Crystal  Space group  System  Method  Root-mean-square displacement of Sn along one axis at 298 K by PBEsol [Å]
Ta₆BeSn₂  P6̄2m  element: Sn  PBEsol, harmonic  0.065
TiNbSn  Pnma  element: Sn  PBEsol, harmonic  0.067